Calculations on monoclinic U2VSe6 (uranium vanadium selenide) (C2/m) with r2SCAN+rVV10 yield an unsigned on-site spin magnetic moment (U, w/ SOC) of 1.57 μB, an unsigned on-site spin magnetic moment (V, w/ SOC) of 1.76 μB and a total spin moment M_spin with spin–orbit coupling (SOC) of 4.80 μB per formula unit. Calculations on orthorhombic Cr-Pd-Au compound CrPd4Au (Pmmm) with r²SCAN yield an unsigned on-site spin magnetic moment (Cr, w/ SOC) of 3.29 μB. Calculations on tetragonal NiGeTaO6 (P42nm) with r2SCAN+U yield an unsigned on-site spin magnetic moment (Ni, w/ SOC) of 1.10 μB and a total spin moment M_spin with spin–orbit coupling (SOC) of 1.00 μB per formula unit. Calculations on trigonal AcGaNpO6 (actinium gallium neptunium oxide) (P312) with r2SCAN+U yield an unsigned on-site spin magnetic moment (Np, w/ SOC) of 0.99 μB and a total spin moment M_spin with spin–orbit coupling (SOC) of 0.95 μB per formula unit. With r2SCAN+rVV10, we obtain for rhombohedral Ac2Ni2Se (actinium nickel selenide) (R-3m) an unsigned on-site spin magnetic moment (Ni, w/ SOC) of 0.28 μB and a total spin moment M_spin with spin–orbit coupling (SOC) of 0.41 μB per formula unit. Calculations on orthorhombic Hf-V-Mn compound HfVMn (Imma) with r²SCAN yield an unsigned on-site spin magnetic moment (Hf, w/ SOC) of 0.38 μB, an unsigned on-site spin magnetic moment (V, w/ SOC) of 1.39 μB, an unsigned on-site spin magnetic moment (Mn, w/ SOC) of 2.66 μB and a total spin moment M_spin with spin–orbit coupling (SOC) of 0.29 μB per formula unit. With r²SCAN, we obtain for rhombohedral Am6ZrO12 (americium zirconium oxide) (R-3) an unsigned on-site spin magnetic moment (Am, w/ SOC) of 4.93 μB and a total spin moment M_spin with spin–orbit coupling (SOC) of 33.02 μB per formula unit. With r²SCAN, we obtain for monoclinic Ni-Ir compound Ni3Ir7 (C2/m) an unsigned on-site spin magnetic moment (Ni, w/ SOC) of 0.74 μB and a total spin moment M_spin with spin–orbit coupling (SOC) of 4.36 μB per formula unit.